* interstitial H near the interface of SiO2 on Si0.5Ge0.5(001) strained to Si, 5.6 Å into the amorphous SiO2 from interface 1, bonded to 1 O at charge +1, bonded to 1 Si at charge -1: HSE06 (remark: one site in one model; its depth differs with its charge; this method missed its lab check) transition level above valence band of Si0.5Ge0.5 (+1/-1) 0.45 eV, transition level below conduction band of Si0.5Ge0.5 (+1/-1) 0.29 eV, transition level above valence band of amorphous SiO2 (+1/-1) 4.78 eV, transition level below conduction band of amorphous SiO2 (+1/-1) 2.70 eV
* H interstitial near the interface of coherent Si0.5Ge0.5 on Si(001), 8.1 Å into the Si0.5Ge0.5 from interface 1, bonded to 1 Ge + 1 Si at charge +1, bonded to 1 Si at charge -1: TASK (remark: one site in one model; the same calculation in HSE06 missed its lab check) transition level above valence band of Si0.5Ge0.5 (+1/-1) 0.15 eV